Simulation summary

Task: estimate the r2SCAN+rVV10 result for rubidium neptunium sulfide (Rb2NpS3) (space group No. 12).
Answer: electron effective mass 16.00 mₑ

Task: estimate the DFT (r2SCAN) result for Li2BeGeSe4 (space group No. 82).
Answer: electron effective mass 0.79 mₑ

Task: estimate the r2SCAN+rVV10 result for SeAt (space group No. 2).
Answer: electron effective mass 0.33 mₑ

Q: What does r2SCAN+U+rVV10 give for cesium vanadium bromide (Cs3VBr6) (space group No. 167)?
A: The electron effective mass is 29.00 mₑ.

Task: estimate the DFT (r2SCAN) result for silver copper fluoride (AgCu3F7) (space group No. 2).
Answer: electron effective mass 8.50 mₑ

Q: What does r2SCAN+rVV10 give for KAuPSe2S (space group No. 12)?
A: The electron effective mass is 0.34 mₑ.

Q: What does r2SCAN+rVV10 give for PtTeSe4 (space group No. 12)?
A: The electron effective mass is 0.34 mₑ.

Q: What does r2SCAN+rVV10 give for cesium thallium tin selenide (CsTlSnSe2) (space group No. 12)?
A: The electron effective mass is 0.33 mₑ.